Simulation summary

When CuCdSe2 (R3m) is calculated with DFT-PBEsol, the formation energy is -0.3 eV per atom.

We ran SevenNet-l3i5 (machine-learned potential) on MgGe₂HfO₅ (P3m1) (remark: doubtful: it includes the strain energy of another functional's geometry) and found that its formation energy is -1.9 eV per atom.

We ran DFT-PBEsol on NiCu2 (I4/mmm) and found that its formation energy is 0.0 eV per atom.

We ran DFT-PBE on In2AlP2As (P3m1) and found that its formation energy is -0.3 eV per atom.